DFT results

With rev-vdW-DF2 on r2SCAN+rVV10 geometries, we obtain for the reaction Si-CH3 + CH3OH → Si-OCH3 + CH4 of one molecule with one Si-CH3 bond in organosilica glass (SiCOH) with equimolar CH3 and Si (model composition Si<sub>22</sub>C<sub>22</sub>O<sub>33</sub>H<sub>66</sub>) (for one 1.85 Å Si–C bond selected for low transition-state energy, attacked Si coordinated by 2 O and 2 C, leaving C by 3 H and 1 Si, at 111°, 111° and 112° to the breaking bond) (remark: the same calculation in r2SCAN+rVV10 missed its lab check on reaction energies; the glass is a bond-switching model) a reaction energy (from the free gas and the empty glass, with the by-product removed to the gas, negative if favourable) of -1.19 eV. Calculations on the etch step *Zn + *OH + HF(g) + NH3(g) → *Zn-F + H2O(g) + NH3(g) (HF turning OH into H2O, with NH3 as the proton's relay, with its F going to Zn) on OH-covered amorphous InGaZnO<sub>4</sub> (6.9 nm⁻²) (1.16 nm^2 surface supercell) with RPBE//r2SCAN+rVV10 (remark: not checked against measurements; one patch of a glass that a learned potential made; the product is barely a minimum; the surface is metastable, as it has a lower form) yield a reaction energy (from the separated reactants to the adsorbed products, before desorption) of -0.86 eV. Calculations on the reaction Si2H6* → 2 SiH3* on Co/Si-terminated CoSi(100) precovered with 1.3 iPr-amd per nm² (1.56 nm² cell, iPr-amd: N,N'-diisopropylacetamidinate) with RPBE//rev-vdW-DF2 (remark: not checked against measurements; it may split as it lands) yield a reaction energy (each species adsorbed separately) of -0.73 eV. Calculations on the surface reaction CH<sub>2</sub>NH* → CH<sub>2</sub>* + NH* on the Si termination of HfSi(210) indexed with b < c < a with RPBE//rev-vdW-DF2 (remark: not checked against measurements) yield a reaction energy (each species adsorbed separately) of -0.92 eV. Calculations on the etch step (*N)2(*NH)Si(OH) + HF(g) + NH3(g) → (*N)2(*NH)SiF + H2O(g) + NH3(g) (HF replacing OH, with NH3 as the proton's relay) on β-Si<sub>3</sub>N<sub>4</sub>(0001) with a mixed termination of 6.0 OH nm⁻² and 6.0 NH nm⁻² (supercell cross-section 1.50 nm²) with rev-vdW-DF2//r2SCAN+rVV10 (remark: not checked against measurements; the surface is metastable, as it has a lower form) yield a reaction energy (from the separated reactants to the separated products) of -0.28 eV, a reaction energy (from the separated reactants to the adsorbed products, before desorption) of -1.34 eV and a desorption energy of both gaseous products of 1.06 eV. With r2SCAN+rVV10//rev-vdW-DF2, we obtain for the reaction Hf(N(CH3)2)Cp(NH)* → Hf(N(CH3)2)(Cp)* + NH* on Hf/N-terminated HfN(100) (remark: this method puts whole depositions too far uphill) a reaction energy (each species adsorbed separately) of 1.59 eV. With rev-vdW-DF2, we obtain for the reaction AlCl4* → AlCl3* + Cl* on Al/Ru-terminated RuAl(110) (remark: this method puts whole depositions too far uphill) a reaction energy (each species adsorbed separately) of -0.57 eV. With optB88-vdW//rev-vdW-DF2, we obtain for the reaction CH3N(CH2)CH3* → CH3N(CH2)CH2* + H* on Al-terminated Ni2Al3(10-11) (remark: not checked against measurements) a reaction energy (each species adsorbed separately) of -0.51 eV. With ωB97M-V//r2SCAN+rVV10, we obtain for the ligand transfer O* + Hhfac → O-H* + hfac*, which hands hfac to a top La atom (originally bonded to 6 O) on bare hexagonal La2O3(0001) (1.20 nm² cell) (remark: not checked against measurements) a reaction energy (from the separated reactants to the product) of -2.39 eV. Calculations on the reaction Al(N(CH3)2)2(acac)* → Al(N(CH3)2)2* + acac* on Al/Cu-terminated θ-CuAl2(101) (acac: acetylacetonate) with rev-vdW-DF2 (remark: this method puts whole depositions too far uphill) yield a reaction energy (each species adsorbed separately) of 0.45 eV. With rev-vdW-DF2 on r2SCAN+rVV10 geometries, we obtain for the reaction Si-O + H2 → Si-H + H-O of one molecule with one Si-O bond in amorphous SiO_x network with stoichiometry x = 1.75 (represented by Si<sub>40</sub>O<sub>70</sub>) (for one representative 1.62 Å Si–O bond, attacked Si coordinated by 4 O, leaving O by 2 Si, Si–O–Si angle 125°) (remark: the same calculation in r2SCAN+rVV10 missed its lab check on reaction energies; the glass is a bond-switching model) a reaction energy (from the free gas and the empty glass, negative if favourable) of 1.61 eV. With RPBE//rev-vdW-DF2, we obtain for Hhfac* → hfac* + H* on the Rh(100) surface (Hhfac: hexafluoroacetylacetone (enol), hfac: hexafluoroacetylacetonate) (remark: not checked against measurements) a reaction energy (each species adsorbed separately) of -0.02 eV. Calculations on the reaction Si2H6* → 2 SiH3* on Si-terminated tetragonal MoSi2(112) precovered with 5.6 I per nm² (1.24 nm² cell) with rev-vdW-DF2 (remark: not checked against measurements; the surface itself rearranges; the search may have missed a lower arrangement of the layer) yield a reaction energy (each species adsorbed separately) of 0.00 eV. With rev-vdW-DF2, we obtain for loss of the cyclic CH<sub>2</sub>CHCHCHCHCH ligand from adsorbed Ir(cyclo-CH<sub>2</sub>CHCHCHCHCH) to the Ir(100) surface, leaving Ir* (remark: this method puts whole depositions too far uphill) a reaction energy (each species adsorbed separately) of -0.63 eV. Calculations on bond scission in adsorbed SiHCH3 yielding SiCH3* + H* on the Si/Ti-terminated (131) plane of the C54 polymorph of TiSi2 (Miller indices for a < b < c) with RPBE//rev-vdW-DF2 (remark: not checked against measurements) yield a reaction energy (each species adsorbed separately) of 0.09 eV. With RPBE//rev-vdW-DF2, we obtain for the reaction Mo((CH3)3CN)2(N(CH3)2)2* → Mo(CH3C(CH2)(CH3)N)((CH3)3CN)(N(CH3)2)2* + H* on Si-terminated Mo5Si3(110) (remark: this method puts whole depositions too far uphill) a reaction energy (each species adsorbed separately) of 1.19 eV.